Simulation summary

rev-vdW-DF2 run on rhombohedral chromium(III) chloride, two-dimensional crystal, 1L nanosheet finished: cleaving energy = 0.22 J m-2
PBE+D3(BJ) run on monoclinic C2GeO4Si3 in C2, two-dimensional crystal, 1L nanosheet finished: cleaving energy = 0.37 J m-2